- cubic CoSbS in P2$_{1}$3, cubic, O at an interstitial site: the study of a defect (r²SCAN, against HSE06's band edges) E$_{form}$ (mid-gap Fermi level, growth conditions favoring the defect) 2.56 eV, energy to form the interstitial from its elemental reservoir at a mid-gap Fermi level 0.21 eV
- calciotantite (Ta$_{4}$CaO$_{11}$), substitutional N impurity at the O site: the study of a defect (r²SCAN, against HSE06's band edges) E$_{form}$ (mid-gap Fermi level, growth conditions favoring the defect) 1.88 eV
- rhombohedral ordered MgSe$_{0.75}$S$_{0.25}$ in R3m, rhombohedral, Na at an interstitial site: the study of a defect (r²SCAN+rVV10, against HSE06's band edges) E$_{form}$ (mid-gap Fermi level, growth conditions favoring the defect) 0.11 eV, energy to form the interstitial from its elemental reservoir at a mid-gap Fermi level -0.35 eV
- monoclinic Zn$_{2}$MgTe$_{3}$ in Cc, monoclinic, Ni at an interstitial site: the study of a defect (r²SCAN+rVV10, against HSE06's band edges) E$_{form}$ (mid-gap Fermi level, growth conditions favoring the defect) 1.76 eV, energy to form the interstitial from its elemental reservoir at a mid-gap Fermi level 1.76 eV